Computed values

NiTaB (Cmcm), r2SCAN structure, axes c < a < b by PBEsol + Boltzmann transport with a constant mean free path (remark: not checked against measurements) → transverse Lorentz-force magnetoresistance Δρ/ρ (mean over three axes, B × MFP = 100 T nm) 1.2 %, transverse Lorentz-force magnetoresistance Δρ/ρ (mean over three axes, B × MFP = 1000 T nm) 44 %, orbital contribution to the longitudinal magnetoresistance at Bλ = 100 T nm, averaged over x, y and z 0.47 %, orbital contribution to the longitudinal magnetoresistance at Bλ = 1000 T nm, averaged over x, y and z 11 %